Computed values

When V2OF5 (space group C2) (-3.6% biaxial strain in the (001) plane, other dimensions held) is calculated with r2SCAN (remark: doubtful: the cells may be in different spin or electronic states, so their differences needn't come from the stated change), the ΔE vs. the undeformed cell is 4.795 meV atom⁻¹ and the avg. in-plane stress (+ = tension) is -2.828 GPa. We ran r2SCAN on Cd5Hg3Se6Te2 (space group R3m, rhombohedral) (uniaxial strain ∥ [1-100]: +0.75%) and found that its ΔE vs. the undeformed cell is 0.181 meV atom⁻¹ and its uniaxial stress σ (positive in tension) is 0.279 GPa. We ran WC on CoNiGe2Si2 (space group R3m, rhombohedral) (under an applied pressure of 2.5 GPa) and found that its mean density of states in a window of roughly ±0.2 eV centred on EF is 0.213 states/eV per atom. When BeZn6S7 (space group R3m, rhombohedral) is calculated with PBEsol, the hole effective mass (harmonic mean over directions) is 0.426 m₀ and the median energy of optical excitations is 6.267 eV. When CsNpAgS3 (space group Cmcm, orthorhombic) ((001) biaxial strain, ε = +2.4%) is calculated with PBEsol, the first-shell Ag bond distance (max.) is 2.535 Å and the lattice strain Δd/d0 of the (001) planes is -0.527 %. We ran HSE06 on ZnRhTe (space group F-43m) (on the lattice of MnRhTe) and found that its mean density of states in a window of roughly ±0.2 eV centred on EF is 0.368 states/eV per atom and its average Fermi velocity is 8.228 10⁵ m/s. We ran r2SCAN on HfVO4 (space group C2/m, monoclinic) ((001) biaxial strain, ε = +1.6%) and found that its max. atomic spin moment ms is 1.017 Bohr magnetons, its ΔE vs. the undeformed cell is 6.023 meV atom⁻¹ and its avg. in-plane stress (+ = tension) is 4.871 GPa. When Nb5Cd2 (space group I4/mmm, tetragonal) is calculated with PBEsol, the calculated bandgap is 0.00 eV. We ran PBEsol on Nb10Pb7 (space group P-31m, trigonal) ((0001) biaxial strain, ε = -1.6%) and found that its calculated bandgap is 0.00 eV. When KNaTa2O6 (space group Amm2, orthorhombic) is calculated with HSE06@PBE, the calculated bandgap is 4.02 eV. We ran HSE06+D3 on SeBr3 (space group Cm, monoclinic) (under an applied pressure of 3 GPa) and found that its calculated bandgap is 2.26 eV. When CoPO (space group P2_13, cubic) is calculated with PET-OMAD-S (machine-learned potential), the bulk modulus B0 is 193 GPa. We ran r2SCAN on ZnHgV2O7 (space group C2, monoclinic) (ordered C2 structure with 100% unlike-atom pairs) and found that its threshold energy for strong absorption (10 per micrometer) is 3.075 eV, its reflectivity at 589 nm is 18.42 %, its n(589 nm) is 2.503, its extinction coefficient at 589 nm is 0.000, its n(193 nm) is 1.800 and its extinction coefficient at 193 nm is 1.517. We ran r2SCAN on Cu2CdGeSe2Te2 (space group Fmm2, orthorhombic) (remark: doubtful: the gap is so narrow that the bands may be crossed or inverted) and found that its calculated bandgap is 0.02 eV. When Mn4FeRu3Ni4Sn4 (space group P-43m, cubic) is calculated with BEEF-vdW (remark: doubtful: it includes the strain energy of another functional's geometry), the heat of formation is -0.10 eV/atom. When La2Ru2CPb2 (space group C2/m, monoclinic) (under an applied pressure of 2 GPa) is calculated with HSE06, the calculated bandgap is 0.00 eV. When Fe5Pt4Ni (space group P4/mmm, tetragonal) (ε = +1.5% along [001], all other strain components zero) is calculated with r2SCAN, the calculated bandgap is 0.00 eV. When HgBe7S6Se2 (space group P3m1, trigonal) is calculated with PBEsol, the atomic volume is 16.1 A^3/atom. When SnGe4Te5 (space group Cm, monoclinic) (ε = +2% along [100], all other strain components zero) is calculated with mBJ, the hole effective mass (harmonic mean over directions) is 0.076 m₀. When NbW2MoS8 (space group P3m1, trigonal) is calculated with r2SCAN+rVV10, the mass per unit volume is 6.103 g/cm3, the avg. NN distance rNN is 2.422 Å, the a is 3.212 Å, the lattice parameter c is 24.77 Å and the ⟨d⟩ from the S site to its 3 NNs is 2.422 Å. We ran PBEsol+DMFT on beta-RbCrCl3 and found that its largest long-lived d-shell local moment in the paramagnetic state is 3.944 Bohr magnetons and its max. d-shell μ_inst is 3.997 Bohr magnetons. We ran LDA on Mg2GaN (space group R-3m, rhombohedral) and found that its bulk modulus B0 is 70 GPa. When BaAg2AlSe4 (space group I-42m, tetragonal) is calculated with r2SCAN, the heat of formation is -1.01 eV/atom. When CuAgSn (space group R-3m) is calculated with vdW-DF2, the calculated bandgap is 0.00 eV. When Cd6Ag2Ga (space group P-3m1, trigonal) is calculated with PET-MAD-S 1.6 (machine-learned potential) (remark: without LO-TO splitting), the highest optical phonon frequency at Γ is 135 1/cm. When Mo2IrPt5 (space group Amm2, orthorhombic) ((001) biaxial strain, ε = +2%) is calculated with r2SCAN, the first-shell Mo bond distance (max.) is 2.826 Å and the lattice strain Δd/d0 of the (001) planes is -1.659 %. When Sb4N6Se (space group Pnnm) (at 2 GPa) is calculated with HSE06, the calculated bandgap is 0.00 eV. When LaCoIrAsP (space group C222) is calculated with PBEsol, the atomic volume is 17.3 A^3/atom. When PbSrInSbO6 (space group F-43m, cubic) is calculated with r2SCAN, the heat of formation is -1.98 eV/atom. When Au4Ag3CdIn (space group P-1, triclinic) (ordered P-1 structure with 100% unlike-atom pairs) is calculated with HSE06 (remark: doubtful: it includes the strain energy of another functional's geometry), the energy difference ΔE with respect to the Cm ordered configuration is -1.635 meV atom⁻¹. When InPbTe2 (space group P4/mmm, tetragonal) is calculated with SevenNet-0 (machine-learned potential), the minimum optical phonon frequency ω_min at the Γ point (imaginary modes negative) is 29.93 1/cm. We ran rev-vdW-DF2 on Zr2VS4Te2 (space group Cm, monoclinic) and found that its heat of formation is -1.16 eV/atom.